Calculated properties

DFT (r2SCAN) predicts that substitutional iridium on the tantalum site in ditantalum nitride (P3̄1m, no. 162) (Δμi ≤ 0 and vacancy E_f ≥ 0 as the only bounds on the rich limits, no limits from other compounds) (remark: not checked against measurements) has a heat of solution of bulk iridium at the Ta-rich limit of 2.67 eV and a heat of solution of bulk iridium at the N-rich limit of 1.13 eV.
optB86b-vdW on r²SCAN geometries gives interstitial Nb in HfC (Fm-3m) (remark: not checked against measurements) a heat of solution of Nb from bulk niobium of 9.82 eV.
RPBE on rescaled r²SCAN geometries predicts that the bound P–vacancy pair, with the vacancy on the Ru site, in ruthenium(IV) oxide (P4₂/mnm, no. 136) (P adjacent to 6 O, relative to the defect-free crystal and gas-phase P2, pure Ru as reservoir for the removed Ru) (remark: not checked against measurements; run without spin, though r2SCAN would give the crystal moments) has an E_sol (no ZPE) of -2.02 eV and an energy of solution corrected for zero-point vibrations using r2SCAN frequencies of -1.97 eV.
PBEsol on rescaled r²SCAN geometries gives the bound S–vacancy pair, with the vacancy on the Si site, in molybdenum disilicide (I4/mmm, no. 139) (S neighboring 5 Mo and 9 Si, vacancy creation included, reference states: S₂(g) for added S, elemental silicon for removed Si) (remark: not checked against measurements; vacancy energies converge slowly with the cell's size in this crystal) an E_sol (no ZPE) of 0.62 eV and an energy of solution corrected for zero-point vibrations using r2SCAN frequencies of 0.66 eV.
optB86b-vdW on r²SCAN geometries predicts that Ag on C's site in ZrC (Fm-3m) (remark: not checked against measurements) has a solution energy of Ag relative to bulk Ag and diamond of 4.40 eV.
optB86b-vdW on r²SCAN geometries predicts that substitutional zinc on the zirconium site in zirconium diboride (P6/mmm, no. 191) (remark: not checked against measurements; may not be converged with the cell's size) has a dissolution energy of Zn with elemental bulk Zn and Zr as reference states of 4.64 eV.
DFT (r2SCAN) predicts that substitutional gallium on the hafnium site in hafnium nitride (Fm3̄m, no. 225) (remark: not checked against measurements) has a dissolution energy of Ga with elemental bulk Ga and Hf as reference states of 4.35 eV.
RPBE on rescaled r²SCAN geometries predicts that interstitial I in RuAl (Pm-3m) (most stable site, I taken from HI with release of H2) (remark: not checked against measurements; the lowest interstitial has a host atom off its site, which may take a high barrier to reach; the small cell strains the interstitial, raising its energy) has an E_sol (no ZPE) of 8.33 eV and an energy of solution corrected for zero-point vibrations using r2SCAN frequencies of 8.36 eV.
PBEsol on r²SCAN geometries gives amorphous La₂O₃ with one added Sn atom (q = +3, EF = Eg/2 above the VBM, average of the lowest-energy sites of all cells) (remark: not checked against measurements; a learned potential made the glass; an electronic state is unsure; the glass settled further in some cells; this method may prefer other sites) an insertion energy relative to bulk Sn of 0.71 eV and a solution energy relative to an isolated Sn atom of -2.86 eV.
RPBE on rescaled r²SCAN geometries gives bromine at an interstitial site in vanadium disilicide (P6₂22, no. 180) (lowest-energy site, Br kicks out Si and occupies its site, Br coordinated by 5 V and 9 Si, host Si displaced off-lattice, Br referenced to HBr with H₂ as by-product) (remark: not checked against measurements; the lowest interstitial has a host atom off its site, which may take a high barrier to reach; in the undisturbed crystal it would dissolve less, bind to vacancies much more strongly and perhaps move faster) an E_sol (no ZPE) of 8.38 eV and an energy of solution corrected for zero-point vibrations using r2SCAN frequencies of 8.39 eV.
PBEsol on r²SCAN geometries gives Os on C's site in Ti3SiC2 (P63/mmc) (remark: not checked against measurements) a solution energy of Os relative to bulk Os and diamond of 6.64 eV.
RPBE on r²SCAN geometries predicts that Rh on Ni's site in NiSi2 (Fm-3m) (rich limits set by the pure elements or spontaneous vacancies, ignoring other compounds) (remark: not checked against measurements) has a heat of solution of bulk rhodium at the Ni-rich limit of -0.62 eV and a heat of solution of bulk rhodium at the Si-rich limit of -1.56 eV.
PBEsol on r²SCAN geometries gives substitutional scandium on the niobium site in niobium diboride (P6/mmm, no. 191) (remark: not checked against measurements) a dissolution energy of Sc with elemental bulk Sc and Nb as reference states of -1.36 eV.
PBEsol on r²SCAN geometries gives substitutional lanthanum on the aluminum site in OsAl (Pm3̄m, no. 221) (Δμi ≤ 0 and vacancy E_f ≥ 0 as the only bounds on the rich limits, no limits from other compounds) (remark: not checked against measurements) a heat of solution of bulk lanthanum at the Os-rich limit of 2.85 eV and a heat of solution of bulk lanthanum at the Al-rich limit of 3.56 eV.
PBEsol on r²SCAN geometries gives amorphous Al₃O₃N with one added La atom (q = +3, EF = Eg/2 above the VBM, average of the lowest-energy sites of all cells) (remark: not checked against measurements; a learned potential made the glass) an insertion energy relative to bulk La of -2.28 eV and a solution energy relative to an isolated La atom of -7.02 eV.
PBEsol on r²SCAN geometries gives amorphous Ta₅₀C₂₅N₂₅ with one added Ga atom (initially placed in the largest voids and relaxed, averaged over sites) (remark: not checked against measurements; a learned potential made the glass; the glass settled further at some sites) an insertion energy relative to bulk Ga of 0.48 eV.